Q: What does PBEsol give for Co<sub>2</sub>RhNi<sub>3</sub>Sc<sub>6</sub> (space group Immm, No. 71)?
A: The mean atomic volume is 15.2 Å^3/atom.